Calculated properties

formula & symmetry & case & method & remark & result & measured \\
\hline
cuprite Cu2O & - & +4.5% isotropic strain within the (001) plane & HSE06 & - & computed band-gap energy 1.7 eV & unstrained Cu2O (Pn-3m): band gap = 2.0 eV (bulk) \\
Ga4Se3Te3 & - & sheet & PBE & doubtful & EA 4.4 eV & - \\
ZrHfN & Cmmm, #65 & - & PBE & - & average volume per atom 16 Å³ per atom & - \\
InS & C2/m, #12 & under biaxial strain of +1% in the (001) plane, other dimensions fixed & PBE+D3(BJ) & - & mh* (harmonic average over directions) 0.323 m_0; energy relative to the unstrained structure 2.089 meV atom⁻¹; mean in-plane stress σ∥ (positive = tensile) 1.423 GPa & - \\